Simulation summary

crystal	space group	theory	remark	mixing energy relative to KYIn<sub>2</sub>Cl<sub>6</sub> and KYIn<sub>2</sub>I<sub>6</sub> in the R3 structure [meV atom⁻¹]
KYIn<sub>2</sub>I<sub>3</sub>Cl<sub>3</sub>	P1, No. 1	DFT-HSE06	doubtful: the cell and its end members may not have kept one structure	0.148